r²SCAN gives Zn2InO4 (space group P2/m) a ρ of 5.61 g/cm³, a formation energy with respect to competing phases of 54 meV/atom and an atomization energy per atom of 3.93 eV/atom.

r²SCAN predicts that trigonal lanthanum fluoride (LaF) (space group P321) has an E_f of -2.97 eV/atom.

r²SCAN gives tetragonal Co-Ni-Ga compound Co4NiGa5 (space group P4/m) an E_f of -0.23 eV/atom.

r2SCAN+rVV10 gives ZrWO5 (space group Pbcm) a volume per atom of 12.7 Å3/atom.